Task: estimate the r2SCAN+rVV10 result for a gain peak (mostly the C-O stretch of CO bonded to Ni and Ru) in the infrared difference spectrum (after less before, reacting groups only, field normal to the surface, 20 cm-1 line width) of the step Ni(CO)4 → Ni(CO)3* + CO* on adsorbate-free Ru(0001) (simulation cell of 1.0 nm²) (remark: not checked against measurements; the product may have lower forms).
Answer: increase in infrared intensity per cell (equivalent single line of the same height) 120 km/mol